* a free-standing (101) film of 10 cation layers cut from polar orthorhombic (Pca21) Hf0.5Zr0.5O2, polar axis c, Hf and Zr in alternate planes, bare: r²SCAN on r²SCAN+rVV10 geometries (remark: not checked against measurements; includes the effect of the field from its faces' net charge) surface excess energy per unit area relative to the parent crystal, averaged over both sides 2.006 J/m^2, energy with respect to the bulk monoclinic (P21/c) phase 515.3 meV per cation
* reaction Ru(C2H5)Cp(CO)2* → Ru(C2H4)Cp(CO)2* + H* on Ru(0001) precovered with 10.1 O per nm², slab cell with a surface area of 1.59 nm²: optB88-vdW//rev-vdW-DF2 (remark: the same calculation in rev-vdW-DF2 missed its lab check on clean surfaces' barriers; it binds differently on the clean surface) difference in gas-referenced transition-state energy between the covered and clean surfaces (covered − clean) 1.34 eV
* bare (110) face of tungsten, reaction HfCl4 → HfCl3* + Cl* at a full inhibitor layer of bis(dimethylamino)dimethylsilane (bound by SiMe2(NMe2)2 → SiC4H12N* + C2H6N*; 1.3 per nm²), in-plane cell area 1.48 nm², pressure of the gas 10 Pa: transition-state theory on optB88-vdW//r²SCAN+rVV10 (remark: not checked against measurements; from a constrained structure, not a true saddle; the inhibitors move aside, over an unknown barrier; the top may be a constrained point on the way into the layer; with estimated vibrations) Arrhenius activation energy at 250 °C, relative to the adsorbed state 0.26 eV, log10 k_fwd (k_fwd in s⁻¹, adsorbed reactant) at 250 °C 9.6, lg(k_rev/s⁻¹), T = 250 °C 8.0, lg(r_f / s⁻¹) per site, reverse reaction excluded, T = 250 °C 1.2
* Li_Zn at the 180° domain wall parallel to (21-30) in hexagonal wurtzite ZnO, kinked IDB*, kink spacing 2½ cells, migrating by kink motion, charge state -1, one defect per 89 Å² of wall: HSE06 on r²SCAN+rVV10 geometries (remark: not checked against measurements; uncorrected for its images' field, which can attract the wall) energy barrier for the domain wall to step through the defect in the easier direction 0.449 eV, activation energy for the domain wall to step through the defect (harder direction) 0.449 eV, overall barrier to wall passage through the defect, lower-barrier direction 0.548 eV, highest overall energy barrier for domain-wall motion past the defect in the harder direction 0.580 eV